{"formula": "R8 germanium", "case": "Si_Ge (site 1 of 2), 1 of 32 replaced", "xc": "DFT (PBEsol)", "energy of substitution [eV]": 0.19}
{"formula": "BaAg2Ga", "sg": "R-3m", "case": "(11-20) surface, 6.9 Å film", "xc": "DFT (PBEsol)", "theoretical Eg [eV]": 0.00}